DFT results

crystal & space group & functional & result \\
\hline
Tl$_{2}$AgTaS$_{4}$ & P2$_{1}$/c, #14 & r2SCAN & r²SCAN bandgap excluding SOC 2.24 eV \\
Pd$_{2}$PtSe$_{6}$ & C2/m, #12 & r²SCAN+rVV10 & Pugh's ratio B/G 2.11; longitudinal wave speed c$_{L}$ 2.86 km s⁻¹; transverse elastic wave velocity v$_{t}$ 1.54 km s⁻¹; mean sound speed 1.72 km s⁻¹; Debye temperature 182 K; minimum phonon thermal conductivity 0.42 W/(m K) \\
Ti$_{3}$Nb$_{2}$Pd & P4/mmm, #123 & r2SCAN & average Bader charge of Ti 0.95 e; average Bader charge of Nb -0.69 e; average Bader charge of Pd -1.47 e \\
Hf$_{3}$RuN & Cmcm, #63 & r2SCAN & Drude plasma frequency 2.68 eV; rms electron group velocity at E$_{F}$ 2.27 ×10⁵ m/s; product of electrical resistivity ρ and carrier mean free path λ 17.5 ×10⁻¹⁶ Ω m²; lowest plasma frequency ω$_{p}$ 1.72 eV; largest intraband plasma frequency 3.52 eV; electrical resistivity times electron mean free path (ρ·λ) for transport along the best axis 11.0 ×10⁻¹⁶ Ω m² \\
Ni$_{2}$PdSn$_{4}$ & R$\bar{3}$m, #166 & r2SCAN & absorption cross section per unit volume of a small sphere in water from 400 to 700 nm 13 μm²/μm³; absorption cross section per unit volume of a small sphere in water from 700 to 1350 nm 5.2 μm²/μm³ \\
Y2Ir4CuSi3 & P-4m2 & r2SCAN & theoretical SOC-corrected band gap 0.00 eV \\
57R-SiC & - & r²SCAN shifted to the HSE06 gap & absorption threshold for vertical transitions at α = 1 μm⁻¹ 4.53 eV; theoretical excess of the optical onset over the energy gap 1.80 eV; absorption threshold for vertical transitions at α = 10 μm⁻¹ 5.61 eV; direct contribution to the absorption coefficient at 589 nm 0.00 per μm; η$_{max}$ of an ideal 0.5 μm thick solar cell (direct transitions only) 0.0 % \\
Th$_{3}$Pt$_{4}$ & R$\bar{3}$, #148 & r2SCAN & N(E$_{F}$) with SOC 0.59 per eV per atom \\
BaSr$_{2}$Sc$_{2}$O$_{6}$ & I4/mmm, #139 & r²SCAN shifted to the HSE06 gap & absorption threshold for vertical transitions at α = 1 μm⁻¹ 4.07 eV; theoretical excess of the optical onset over the energy gap 0.71 eV; absorption threshold for vertical transitions at α = 10 μm⁻¹ 5.56 eV; direct contribution to the absorption coefficient at 589 nm 0.00 per μm; η$_{max}$ of an ideal 0.5 μm thick solar cell (direct transitions only) 0.1 % \\
V$_{4}$Rh$_{5}$Cu & P4/mmm, #123 & r2SCAN & density of states at the Fermi level 0.84 per eV per atom \\
C$_{8}$H$_{9}$BrN$_{2}$O & P2$_{1}$, #4 & r²SCAN+rVV10 shifted to the HSE06 gap & refractive index in the long-wavelength limit 1.77; ε$_{∞}$ 3.12; 589 nm refractive index 1.80; long-wavelength birefringence 0.032; birefringence Δn at 589 nm 0.036; Abbe value 29 \\
Pt$_{3}$Ga$_{7}$ & Im$\bar{3}$m, #229 & r2SCAN & density of states at the Fermi level 0.23 per eV per atom \\